1. corundum (Al2O3), silver substitutional on aluminum (AgAl), charge -1, spin 1/2, about C1 symmetry, nucleus: O with 3 Al at 1.80 to 1.92 Å and 1 Ag at 2.27 Å, 2.27 Å from the atom with the most spin: PBEsol on HSE06 geometries isotropic ¹⁷O hyperfine coupling a -13.5 MHz, axial ¹⁷O hyperfine coupling b (A∥ = a + 2b) -9.88 MHz, quadrupole coupling eQVzz/h of ¹⁷O 2.00 MHz, net spin on the atom (in its Voronoi cell) 0.057 electrons